GaGeO3 in P-31m, #162 was studied in MACE-MPA-0 (machine-learned potential), where its shear modulus (Hill average) equals 59.30 GPa, its Young's modulus (Hill average) equals 154.1 GPa, its elastic constant C11 equals 237.8 GPa, its elastic constant C12 equals 94.68 GPa, its elastic constant C13 equals 69.10 GPa and its elastic constant C33 equals 216.4 GPa.